{"formula": "low-density amorphous InGaZnO4 (5.24 g/cm³)", "case": "O atom (bonded to 2 Ga and 1 Zn; 3.49 Å from the defect) at an O vacancy (charge +2; the missing O was bonded to 1 In, 1 Ga and 1 Zn; nearest metals In at 2.6 Å, Zn at 2.9 Å and Zn at 3.4 Å)", "xc": "r2SCAN meta-GGA", "remark": "not checked against measurements; a learned potential made the glass; includes a lasting rearrangement of the glass; without the cell's charged background, about 0.2 eV higher per unit of positive charge; with the core hole its sign may differ", "initial-state contribution to the O 1s binding energy shift from the average over O atoms in the defect-free film [eV]": 0.37, "initial-state O 1s core-level binding energy shift relative to the same atom in the defect-free structure [eV]": 0.37}